[DFT (PBEsol)] Ti6PtSb (space group Pm-3): density = 7.74 g/cc, energy relative to competing phases = -8 meV/atom, density of states at the Fermi energy = 0.77 per eV per atom
[DFT (r2SCAN)] Sc4ZnGa3 (space group Amm2), interstitial He: net spin moment change of the simulation cell after inserting one helium atom = -0.66 Bohr magnetons
[DFT (r2SCAN)] Ti5Zn2Al (space group P4/mmm), (104) surface: γ_surf = 1.88 J/m2
[r²SCAN+rVV10] Nb₄WSe₁₀ (space group R3m, rhombohedral): shear modulus μ = 28 GPa, Young modulus = 69 GPa